Computed values

the reaction NiI2* → NiI* + I* on Si-terminated NiSi2(111) was studied in r2SCAN+rVV10//rev-vdW-DF2 (remark: the same calculation in rev-vdW-DF2 missed its lab check), where its E$_{a}$ from the adsorbed reactant equals 0.17 eV.
MnP-type NiSi with W substituted on Si sites at the (011) twin boundary (ground-state solute position, one solute per 0.66 nm² of boundary) was studied in r2SCAN, where its shortest W-Ni distance from the solute equals 2.38 angstrom, its shortest W-Si distance from the solute equals 2.54 angstrom, its Bader charge of the W solute equals 0.74 e and its Voronoi volume of the W solute equals 13.7 Å3.
Within transition-state theory on ωB97M-V//PBE0-D3(BJ), the gas-phase reaction Bi(OMe)3 → BiH(OMe)2 + HCHO (remark: not checked against measurements) is found to have a log10[k∞(200 °C)/s⁻¹] of -6.0, a log10[k∞(300 °C)/s⁻¹] of -2.6 and a log10[k∞(400 °C)/s⁻¹] of -0.2.
An O atom (bonded to 2 In and 2 Zn; 3.61 Å from the defect) at interstitial H (charge +1; as a hydroxyl; nearest metals Zn at 2.2 Å, Zn at 2.3 Å, In at 2.4 Å, Zn at 2.8 Å and In at 2.9 Å) in a-InZnO (In:Zn = 1:1) was studied in r2SCAN (remark: not checked against measurements; a learned potential made the glass; without the cell's charged background, about 0.2 eV higher per unit of positive charge; with the core hole its sign may differ), where its initial-state O 1s core-level shift (CLS) from the mean O binding energy in the defect-free film equals 0.32 eV and its defect-induced initial-state shift in the O 1s binding energy of the same atom equals 0.25 eV.
A surface Hf atom (bonded to 6 O, and to S of the adsorbate; 3.3 Å below the adsorbate-free surface's top heavy atom) beside intact adsorbed BuSH on amorphous HfO2 with 6.7 OH per nm² (coverage 0.84 per nm²) was studied in r2SCAN ΔSCF on r2SCAN+rVV10 geometries (remark: its lab check passed, but had no case like this; one small patch, and a learned potential made the glass; less sure for a transition metal in a compound), where its XPS chemical shift of Hf 4f7/2 from the substrate component equals 0.20 eV, its Hf 4f7/2 initial-state shift vs. the substrate line equals 0.17 eV and its final-state contribution to the Hf 4f7/2 core-level shift relative to the substrate peak equals 0.03 eV.
Within RPBE//r2SCAN+rVV10, the reaction Al* + 3 F* + 3 H2(g) → Al vacancy + AlH3(g) + 3 HF(g) at a top Al atom (originally bonded to 2 O and 2 F) on a-Al$_{2}$O$_{3}$ with 7.2 F/nm² (cell area 1.11 nm²) (remark: r2SCAN+rVV10 missed its lab check on which materials etch; one patch of a glass that a learned potential made; the surface is metastable, as it has a lower form) is found to have a ΔE$_{rxn}$ per atom removed (overall reaction) of 6.55 eV.
One H2 molecule in normal-density amorphous SiO$_{2}$ generated by bond switching (at the migration bottleneck of one glass model, inside a ring with 7 Si and 7 O members, centred 2.39 Å from the nearest atom before gas insertion, tightest contact 2.39 Å from guest H to host O) was studied in PBE0-D3(BJ) on r2SCAN+rVV10 geometries (remark: the same calculation in r2SCAN+rVV10 missed its lab check on average over such films; the glass is a bond-switching model), where its percolation barrier for permeation through the glass, measured from the free gas equals 0.15 eV and its E$_{a}$ for diffusion (highest transition state on the easiest route through the glass vs. the most stable site) equals 0.31 eV.
Within r2SCAN+rVV10, an F atom (bonded to C; one of 2 alike) of intact adsorbed CF2 on Si-terminated bare CoSi$_{2}$(111) surface (outermost trilayer Si-Co-Si) (surface coverage 0.91 nm⁻²) (remark: at best metastable, as a reacted form is lower) is found to have a length of the F–C bond of 1.35 angstrom and a height along the surface normal, measured from the adsorbate-free slab's topmost heavy atom of 2.1 angstrom.
Within r2SCAN, Na$_{\mathrm{i}}$ migration in MoSi$_{2}$ [I4/mmm] (remark: not checked against measurements) is found to have an E$_{m}$ in the (001) plane of 2.03 eV and a barrier to long-range 3D migration of 3.17 eV.
Within r2SCAN-D4/SMD//B3LYP-D4, acid hydrolysis of the Si–N bond in the silicon nitride cluster model Si(OH)$_{3}$-NH$_{2}$ by H$_{3}$O⁺ in aqueous solution (extra explicit waters: 3, etchant: 1 M, mechanism: associative) (remark: this method missed its lab check; in ωB97M-V/SMD it lies below a neighboring minimum, so is no barrier from that side) is found to have a ΔG of TS2 vs. separated reactants (H transfer, 25 °C) of -14.8 kJ/mol.
Within r2SCAN, the perfect dislocation of 60° character in ZnSe [F$\bar{4}$3m] (Burgers vector 1/2⟨110⟩, line along ⟨110⟩, glide plane (111), core structure: glide set, with a 5/7 ring and a single period, dipole array with cores 20 Å apart) (remark: not checked against measurements) is found to have a total dislocation energy per unit length, core plus elastic, averaged over the Se and Zn cores of 0.921 eV/Å, a prelogarithmic energy factor of 0.316 eV/Å and a mean dislocation formation volume per unit length for the Se and Zn cores of 0.4 Å³/Å.
Within scalar-relativistic MP2, the Ag + In system (two neutral atoms in free space) (zero of energy at infinitely separated atoms, lowest electronic state obtained) (remark: not checked against measurements) is found to have a V(r = 0.9 Å) of 405.1 eV, a V(r = 1 Å) of 261.7 eV, a V(r = 1.1 Å) of 171.5 eV, a V(r = 1.2 Å) of 112.5 eV, a V(r = 1.3 Å) of 72.76 eV and a V(r = 1.4 Å) of 46.41 eV.
Pca2₁ HfO$_{2}$ with Y on 6.25% and Ta on 6.25% of the cation sites (fully relaxed, one Hf$_{28}$Y$_{2}$Ta$_{2}$O$_{64}$ SQS, uniform shift-across (SA) switching path through Pbcm, O passing through the cation planes) was studied in r2SCAN+rVV10, where its mean displacement of the anion sublattice relative to the cation sublattice equals 0.693 angstrom and its path-averaged effective charge of an anion equals -2.04 e.
Interstitial F in zinc-blende InSb [F-43m] was studied in HSE06 (remark: an unsure finite-size correction; a lower state may be missing; spin-orbit coupling matters here, and is left out; a charge may not be stable; this method missed its lab check), where its E(1+/1−) - E$_{VBM}$ equals 0.05 eV and its E$_{CBM}$ - E(1+/1−) equals 0.31 eV.
the F-for-O substitution in amorphous In-Ga oxide with 2 In to every 1 Ga (at the oxygen site bound to gallium at 1.87 and 1.92 Å and to indium at 2.24 Å before defect formation) was studied in DD-PBE0 (remark: a learned potential made the glass; not checked against measurements; one site in one model; may include the glass's own relaxation; includes a lasting rearrangement of the glass), where its E$_{CBM}$ - E(1+/1−) equals -0.42 eV.
Within PBEsol, perovskite-phase BaTiO$_{3}$ with Zr occupying 3 of the Ti sites in 8 formula units (one quasi-random cell, stress-free, space group Cm, pseudocubic axes a ≤ b ≤ c, single domain at 0 K and fixed strain) (remark: the same calculation in r2SCAN+rVV10 missed its lab check; the cell is polar, so this may be a frozen ferroelectric's response) is found to have a mean static dielectric constant ε$_{0}$ of 54.3, a static κ along the a axis of 60.1, a static dielectric tensor component ε$_{bb}$ of 51.4 and a total (ionic + electronic) dielectric constant in the c direction of 51.4.
Within HISS, nickel on the silicon site in zinc blende SiC (net spin moment: 0 μB for charge +2, 1 μB for charge +1) (remark: such barriers missed their lab check, and real ones can be far lower) is found to have a classical thermal barrier for hole capture from the 1D configuration-coordinate model, starting charge state +1 of 0.03 eV and a hole capture barrier from Marcus theory (initial charge state +1) of 0.04 eV.
Within DD-r2SCAN, a gallium vacancy defect in GaP (ground-state configuration in each charge state) (remark: not checked against measurements) is found to have an E(2−/3−) - E$_{VBM}$ of 1.17 eV, a dε(-2/-3)/dP, referenced to the VBM of -6 meV/GPa and a pressure coefficient of the (-2/-3) transition level relative to the conduction band, as depth below the CBM of -12 meV/GPa.
Within RPBE on rescaled r2SCAN geometries, a free-standing 1.06 nm diameter [111] nanowire of Rh [Fm-3m] (42 atoms per repeat) (remark: this method missed its lab check on elements' work functions) is found to have a work function Φ of 4.43 eV.
Within r2SCAN+rVV10, potassium in an interstitial position in rhombohedral GeTe (remark: the guest may have taken a host atom's site; this charge state isn't settled) is found to have a QTAIM charge of the K atom with the defect in the -1 charge state of 0.73 e.
amorphous Rh35Si65 (melt-quenched) was studied in PBEsol (remark: a learned potential made the glass), where its DOS at the Fermi level equals 0.32 states/(eV atom).
Ta$_{5}$N$_{6}$ [P6$_{3}$/mcm] (r2SCAN-optimized geometry) was studied in HSE06 + Boltzmann transport with a constant mean free path (remark: the same calculation in r2SCAN missed its lab check; a component's sign depends on the scattering that is assumed), where its ordinary low-field Hall coefficient R$_{H}$ for B ∥ a at 295 K (negative for electrons) equals -6.80 ×10⁻¹⁰ m³/C, its R$_{H}$ (ordinary, B → 0, B ∥ c, T = 295 K, negative if electron-like) equals 2.81 ×10⁻¹⁰ m³/C and its ordinary ⟨R$_{H}$⟩ (295 K, B → 0, orientation average) equals -3.60 ×10⁻¹⁰ m³/C.
the S + Ta system (two neutral atoms in free space) (vs. E$_{cm}$, classical scattering on the repulsive part of V(r), lowest state found) was studied in scalar-relativistic Hartree-Fock (remark: not checked against measurements), where its momentum-transport cross section for collisions at 100 eV equals 4.14 Å², its momentum-transport cross section for collisions at 300 eV equals 2.53 Å², its momentum-transport cross section for collisions at 1000 eV equals 1.32 Å² and its momentum-transport cross section for collisions at 3000 eV equals 0.678 Å².
Within HSE06-D3(BJ)//r2SCAN+rVV10 with a ωB97M-V cluster correction, the reaction SiH4(g) → SiH3* + H* (dissociative adsorption; SiH3 goes to the Ge atom and H to the Sn atom) at the two atoms of one dimer (bare Ge and bare Sn) on otherwise hydrogen-terminated Ge(001) 2x1 surface (surface supercell of 2.56 nm²) (remark: r2SCAN+rVV10 missed its lab check on barriers) is found to have an energy barrier measured from the adsorbed state of 1.74 eV, a transition-state energy relative to the separated reactants of 1.37 eV, a reverse barrier of 2.82 eV and an overall barrier height, largest energy difference between any state and a later, higher one of 1.74 eV.
Pca2₁ ZrO$_{2}$ with Gd on 3.12% and Ta on 3.12% of the cation sites (no applied stress, one SQS realization with cell contents Zr$_{30}$GdTaO$_{64}$) was studied in r2SCAN+rVV10, where its average volume per cation equals 34.03 Å3 and its mean anion polar displacement (fluorite reference) equals 0.287 angstrom.
A Ga atom (bonded to 4 O; 3.52 Å from the defect) at an O vacancy (charge 0; the missing O was bonded to 1 In and 3 Zn; nearest metals In at 1.7 Å, Zn at 2.0 Å, Zn at 2.3 Å, Zn at 2.5 Å and Zn at 3.4 Å) in amorphous oxide with a metal composition of In:Ga:Zn = 3:1:2 was studied in HSE06 on r2SCAN geometries (remark: such values missed their lab check; a learned potential made the glass; it may ionize in a larger cell), where its C_Q (e²qQ/h) of ⁷¹Ga equals 15.0 MHz.
Within r2SCAN+rVV10 with PBEsol's Born charges and ε∞, Ca-substituted Ruddlesden-Popper Sr$_{3}$Ti$_{2}$O$_{7}$ (1 Ca on Sr sites per 2 f.u.) (stress-free, space group P1, the ideal Ruddlesden-Popper cell's axes a ≤ b, single domain at 0 K and fixed strain) (remark: this method missed its lab check; the cell is polar, so this may be a frozen ferroelectric's response) is found to have an a-axis relative permittivity between −1 and +1 MV/cm of 114, a dielectric polarisation induced along a by a 1 MV cm⁻¹ field in the lower-permittivity sense of 9.75 μC/cm2, a stored energy density ∫E dP from 0 to 1 MV/cm along a, in the stiffer sense of 4.48 J/cm³, an induced polarization P$_{ind}$ (1 MV/cm, E ∥ a, softer sense) of 10.17 μC/cm2 and an energy storage density (ESD) at 1 MV/cm in the softer of the ±a directions of 4.73 J/cm³.
gaseous WHCl (name: chlorohydridotungsten) was studied in ωB97M-V//ωB97X-D3(BJ), where its ΔE$_{relax}$ (cation, neutral geometry → cation geometry) equals -0.21 eV and its ΔE$_{relax}$ (anion, neutral geometry → anion geometry) equals -0.44 eV.
the addition reaction MoOF$_{4}$ + SiH$_{4}$ → MoH(SiH$_{3}$O)F$_{4}$ in the gas phase was studied in transition-state theory with Eckart tunneling on PW6B95-D3(BJ)//ωB97X-D3(BJ) (remark: not checked against measurements; may be far slower at low pressure), where its base-10 logarithm of the limiting high-pressure rate constant k$_{∞}$ in cm³ molecule⁻¹ s⁻¹ at 100 °C equals -31.6, its base-10 logarithm of the limiting high-pressure rate constant k$_{∞}$ in cm³ molecule⁻¹ s⁻¹ at 200 °C equals -27.6, its base-10 logarithm of the limiting high-pressure rate constant k$_{∞}$ in cm³ molecule⁻¹ s⁻¹ at 300 °C equals -24.9 and its base-10 logarithm of the limiting high-pressure rate constant k$_{∞}$ in cm³ molecule⁻¹ s⁻¹ at 400 °C equals -23.1.
the reaction C2* → 2 C* on Si-terminated C54-TiSi2(111) was studied in harmonic transition-state theory on r2SCAN+rVV10//rev-vdW-DF2 (remark: the same calculation in rev-vdW-DF2 missed its lab check on barriers), where its log₁₀ of the forward rate constant k$_{f}$ (s⁻¹) at 200 °C equals 2.0, its log₁₀ of the forward rate constant k$_{f}$ (s⁻¹) at 300 °C equals 3.9 and its log₁₀ of the forward rate constant k$_{f}$ (s⁻¹) at 400 °C equals 5.3.
Within HSE06-D3(BJ)//r2SCAN+rVV10 with a ωB97M-V cluster correction, the reaction Cl* + H* → HCl(g) (recombinative desorption) at two bonded surface atoms (Ge-Cl and Ge-H) on Si(110) surface with its remaining dangling bonds terminated by H (surface supercell of 1.25 nm²) (remark: r2SCAN+rVV10 missed its lab check on barriers) is found to have an E$_{act}$ of 2.24 eV, an E$_{b}$,rev referenced to the adsorbed products of 0.31 eV and an energetic span of the reaction path, desorption included (largest rise from any state to a later one) of 2.26 eV.
Within HSE06, a nitrogen–nitrogen defect pair (N$_{\mathrm{O}}$–N$_{\mathrm{O}}$) in InGaZnO$_{4}$ [P2/m] (no cation disorder, lowest-energy defect geometry at each charge) (remark: not checked against measurements) is found to have a V$_{rel}$ (q = -1, E$_{F}$ = VBM) of 3.7 Å3 and a ΔV$_{rel}$ (q = -1, E$_{F}$ = E$_{C}$) of 0.1 Å3.